Q: What does r2SCAN+rVV10 give for a film of fluorite CaF2(111) on tetragonal TeO2(110)?
A: The interfacial work of separation is 0.386 J/m2, the smallest cross-interface atomic separation is 2.33 Å and the interfacial dipole is 0.0915 eV.

Task: estimate the r2SCAN+rVV10 result for a film of cubic TiN(100) on zinc-blende AlSb(110) (remark: this method failed a lab check: work of separation).
Answer: interfacial work of separation 0.715 J/m2

Q: What does r2SCAN+rVV10 give for P63/mmc Lu(0001) on Pmmn Ag3Sn(100)?
A: The interfacial work of separation is 2.67 J/m2, the smallest cross-interface atomic separation is 2.86 Å and the work function difference (film minus the substrate) is -0.855 eV.

Task: estimate the r2SCAN+rVV10 result for a film of fcc Pt(110) on cubic HfRu(110).
Answer: interfacial work of separation 5.06 J/m2, smallest cross-interface atomic separation 2.55 Å and work function difference (film minus the substrate) 0.947 eV